Within HSE, YPd₄Cu₂Si [R3̄m, no. 166] (under biaxial strain of +0.75% in the (0001) plane) is found to have an average DOS within approximately ±0.2 eV of the Fermi level of 0.371 states/eV per atom, an E(ε) − E(0) of 1.184 meV per atom and a mean biaxial stress (tension positive) of 1.609 GPa.
Within SCAN, ordered Tl₂Cd₀.₅Hg₀.₅SiSe₄ [P4̄2m, no. 111] is found to have an optical absorption threshold at 10 per micron of 2.128 eV, an optical reflectance for 589 nm light of 32.44 %, a real part of the complex refractive index at 589 nm of 3.591, a real part of the complex refractive index at 193 nm of 1.672 and an optical constant k at λ = 193 nm of 1.946.
Within r2SCAN+rVV10, Nb₆FePd [Pm3̄, no. 200] is found to have a formation energy from the elements of -0.03 eV/atom.
Within HSE, YTaN₂O [P4mm, no. 99] (pressurized to 2.5 GPa) is found to have an effective mass of electrons of 0.25 m_0.
Within r²SCAN, Cu₂SiSe₃ [Cmc2₁, no. 36] is found to have a unit cell dimension a of 11.56 angstrom, a lattice parameter b of 6.722 angstrom, a unit-cell parameter c of 6.395 angstrom, a theoretical density of 5.239 g/cm3 and an average distance from each atom to its closest neighbor of 2.317 angstrom. In experiments on Cu2SiSe3 (β, monoclinic, Cc), the density is 5.15 g/cm³.
Within PET-OMat-S (machine-learned potential), La₃Ag₃Sb₄ [I4̄3d, no. 220] (remark: without LO-TO splitting) is found to have a highest phonon wavenumber at q = 0 (without LO–TO splitting) of 159 1/cm.
Within r²SCAN, ordered PbS₀.₁Se₀.₁Te₀.₈ [C2/m, no. 12] (remark: doubtful: it includes the strain energy of another functional's geometry) is found to have a formation energy from the elements of -0.51 eV/atom.
Within r²SCAN, TiMn2 [Fd-3m] (spins up-up-down-down) is found to have an average DOS within approximately ±0.2 eV of the Fermi level of 0.707 states/eV per atom and a maximum local spin moment of 2.229 Bohr magnetons.
Within rVV10, InSe (indium monoselenide) [C2/m, no. 12] (ε_[100] = +1%, uniaxial) (remark: doubtful: it relaxed to a cell whose proportions differ from the given one's by over 8%) is found to have a V/N of 27.9 A^3/atom.
Within PBEsol+DMFT, Y₃CoGaS₇ [P6₃, no. 173] is found to have a largest lasting magnetic moment of any d shell in the paramagnetic regime of 0.851 Bohr magnetons, a largest instantaneous d-shell magnetic moment of 1.493 Bohr magnetons and a quasiparticle mass enhancement 1/Z of 2.088.
La₃Pb₇ [Cmmm, no. 65] was studied in PET-OMat-S (machine-learned potential), where its formation energy from the elements equals -0.47 eV/atom.
Mn4SiC2As [P-6m2] was studied in DFT-LDA (remark: not the ground state), where its average DOS within approximately ±0.2 eV of the Fermi level equals 0.810 states/eV per atom, its DOS spin polarization near E_F equals -7.74 % and its maximum local spin moment equals 1.283 Bohr magnetons.
Bi₂Ge₂O₇ [C2/m, no. 12] was studied in LAK, where its median optical transition energy equals 7.462 eV.
C₁₈H₈N₄O₂ [C2/m, no. 12] was studied in HSE06+D3(BJ) (remark: doubtful), where its effective mass of electrons equals 1.39 m_0.
CaY₂GaO [P4/mmm, no. 123] was studied in r²SCAN, where its V/N equals 20.8 A^3/atom.
Within r2SCAN+D3(BJ), C₄H₈N₁₀O₈ [P1̄, no. 2] (remark: doubtful) is found to have an effective mass of electrons of 4.40 m_0.